r2SCAN run on Mg-Ni-Sn compound MgNi4Sn (F-43m) (remark: metallic, and in good metals electrons carry most of the heat) finished: Pugh ratio (K/G) = 3.06, P-wave velocity V_P = 5.25 km/s, S-wave velocity V_S = 2.51 km/s, mean sound speed = 2.82 km/s, Θ_D = 356 K, amorphous limit of the lattice thermal conductivity = 1.0 W/(m·K)
r2SCAN+rVV10 run on C10H6N2S2 (C2/c) finished: minimum C–H interatomic distance = 1.08 Å, minimum C–N interatomic distance = 1.33 Å, shortest C–C bond length = 1.39 Å, minimum C–S interatomic distance = 1.76 Å
r2SCAN run on rock-salt YP finished: PDOS(E_F) of yttrium 4d orbitals per eV per atom of Y = 0.071, PDOS(E_F) of phosphorus 3p orbitals per eV per atom of P = 0.071
r2SCAN run on RhSb2O6 (P42/mnm) finished: ε_2 at 3 eV excluding the intraband (Drude) term = 2.2, ε_2 at 5 eV excluding the intraband (Drude) term = 4.1
r2SCAN run on BaMgGa3 (Cmcm) finished: shortest Ga–Ga bond length = 2.50 Å, minimum Mg–Ga interatomic distance = 2.72 Å, minimum Ba–Ga interatomic distance = 3.46 Å
r2SCAN run on ZrTi2PtN (zirconium titanium platinum nitride) (P4/mmm) finished: nitrogen 2p occupation number per atom = 4.1, centroid of the occupied N 2p PDOS (E_F = 0) = -5.40 eV
r2SCAN+rVV10 run on LaPtSb (P63mc) finished: N(E_F) = 0.20 per eV per atom
r2SCAN run on Nb-Fe-Al compound Nb2Fe3Al (P63/mmc) finished: zz component of the Nb electric-field-gradient tensor in its principal axis system = -0.24 ×10²¹ V/m², η_Q(Nb) = 0.00, magnitude of e²qQ/h at the Nb site = 1.84 MHz, highest zero-field quadrupole resonance frequency of the Nb nuclei = 0.307 MHz, zz component of the Fe electric-field-gradient tensor in its principal axis system = -4.08 ×10²¹ V/m², η_Q(Fe) = 0.03
r2SCAN run on Y-Mg-Rh-Cu compound YMgRhCu (F-43m) finished: unscreened intraband plasma energy = 5.67 eV, lowest-energy plasmon = 12.53 eV, −ε′/ε″ (633 nm) = 0.66, α_s (opaque sample) = 33 %, luminous transmittance T_lum for a 10 nm thin film = 39 %, mean interband ε″ (800–2500 nm) = 31
r2SCAN run on KEu2Si4O10F (P21/c) finished: E_f = -3.14 eV per atom
HSE06 run on TlBaMoF6 (thallium barium molybdenum fluoride) (P-31c) finished: highest Mo on-site moment magnitude within atom-centered spheres = 1.74 μ_B
r2SCAN run on CaGa2Al4 (P42/mnm) finished: ⟨q_Bader⟩(Ca) = 1.37 e, ⟨q_Bader⟩(Ga) = -2.12 e, ⟨q_Bader⟩(Al) = 0.72 e